DFT results

We ran PBEsol on ScAlN2 (space group #166) (R-3m configuration, 38% heteroatomic pairs) and found that its ΔE relative to the R-3m ordered structure (25% unlike pairs) is -0.091 meV atom⁻¹.